First-principles data

CH$_3$ adsorbate on Si(111) with a complete Si–H termination layer, coverage 0.87 × 10¹⁴ cm⁻², molecular state
functional: r²SCAN+rVV10
remark: at best metastable, as a reacted form is lower in r2SCAN+rVV10; a bond of the surface opens
vacuum level shift upon adsorption: -0.16 eV
unsigned net spin moment of the adsorbate by Hirshfeld population analysis: 0.04 μB